Simulation summary

Pt1 Ti1 (R-3m, no. 166) by DFT (PBEsol) → density of states within about 0.2 eV of the Fermi level 1.339 states/eV per atom, mean Fermi velocity 3.529 10⁵ m/s, energy relative to the Pmma structure 366.0 meV/atom
ordered In0.75Ga0.25Te0.25Se0.5S0.25 (P2/m, no. 10), +2.25% shear strain between [100] and [010] by HSE06+D3 → computed band gap 1.19 eV